{"compound": "Hf4TiSe10", "system": "freestanding sheet, both in-plane lattice constants changed by +2%", "method": "DFT-r2SCAN", "electron affinity (EA) [eV]": 5.4}
{"compound": "GeSe", "system": "sheet", "method": "HSE03", "electron affinity (EA) [eV]": 3.2}
{"compound": "LiCuBr2", "system": "freestanding sheet, +0.5% in-plane uniaxial strain perpendicular to the shortest lattice vector", "method": "DFT-PBE", "remark": "doubtful: the reference from which the result counts may be unsound", "electron affinity (EA) [eV]": 3.2}
{"compound": "As2Se3", "system": "sheet, -1.2% uniaxial strain along a shortest lattice vector", "method": "WC", "electron affinity (EA) [eV]": 4.3}
{"compound": "BiGe2SbS5", "system": "freestanding sheet", "method": "DFT-r2SCAN", "remark": "doubtful", "electron affinity (EA) [eV]": 4.8}
{"compound": "TaNbSe2S2I4", "system": "freestanding sheet, +1.5% in-plane uniaxial strain perpendicular to the shortest lattice vector", "method": "DFT (LDA)", "electron affinity (EA) [eV]": 4.0}
{"compound": "Bi2AsSb3Se4Te5", "system": "freestanding sheet, uniaxial strain ε_xx = +1.2%, x ∥ shortest lattice vector", "method": "DFT (LDA)", "remark": "doubtful", "electron affinity (EA) [eV]": 4.7}
{"compound": "InS (indium monosulfide)", "system": "freestanding sheet, -1.5% in-plane uniaxial strain perpendicular to the shortest lattice vector", "method": "DFT-r2SCAN", "electron affinity (EA) [eV]": 4.5}